- interstitial H near the interface of amorphous Al2O3 on amorphous SiO2, 3.0 Å into the amorphous Al2O3 from interface 1, bonded to 1 O at charge +1, bonded to 2 Al at charge -1: HISS (remark: one site in one model; a metastable level in HSE06; includes a wider rearrangement of the stack; the H stays a proton, with its electrons on the stack's own atoms; the same calculation in HSE06 missed its lab check) Fermi level above the amorphous Al₂O₃ VBM at which charge states 0 and -1 have equal formation energy 3.54 eV